Simulation summary

tetragonal Pb4AgO4Cl [P4/n, no. 85]
functional: MACE-MPA-0 (machine-learned potential)
remark: doubtful: it includes the strain energy of another functional's geometry
E_form: -1.11 eV/atom

W3Te2S4, sheet
functional: PBEsol+SOC
remark: doubtful: it includes the strain energy of another functional's geometry
E_form: -0.58 eV/atom

monoclinic Ta3TiO8 [P2/m, no. 10]
functional: DFT-PBEsol
E_form: -2.82 eV/atom

monoclinic Cs4Si2As3P [Cm, no. 8]
functional: MACE-MPA-0 (machine-learned potential)
E_form: -0.48 eV/atom